[DFT-LDA] PbHgSe (space group Cmme): compression modulus = 46 GPa
[r2SCAN+rVV10] 1T-GeS2 (space group P-3m1): compression modulus = 42 GPa [measured: GeS2 (amorphous): bulk modulus 13.5 GPa]